r²SCAN+rVV10 predicts that rhombohedral Ca₃Y₂Te₃Se₂ (R3m) has a net spin moment of 0.00 μB per atom.
GGA-PBEsol gives orthorhombic Ti₄Be₂ZnB₄ (Cmmm) a K_0 of 180 GPa.
r²SCAN+rVV10 gives monoclinic InGaSe₃S₂ (Cc) an exfoliation energy of 19.2 meV/Å^2.
GGA-PBEsol predicts that HfTeS (C2/m) has a shear elastic modulus of 18 GPa and an E of 43 GPa.
HSE predicts that monoclinic NaCu₂SiS₂F₃ (P2) has a net spin moment of 0.00 μB per atom.
r²SCAN gives rhombohedral LiPdH₂ (R3̄m) a net spin moment of 0.00 μB per atom.
Meep, on r²SCAN with the gap of HSE06 gives monoclinic Tl₂Ti₂O₇ (C2/m) a wire-grid extinction ratio (ER) at λ = 248 nm of 16.6 dB and a WGP transmittance at 248 nm of 58 %.
In the lab, Cu2HgSiTe4 (I-42m) shows a density of 6.5416 g/cm³ (tetragonal, calculated from X-ray cell). r²SCAN+rVV10 gives stannite-type Cu₂HgSiTe₄ a density ρ of 6.53 g/cc, a decomposition energy ΔE_d (compound minus competing phases) of 0 meV atom⁻¹ and an atomization energy per atom of 3.11 eV per atom.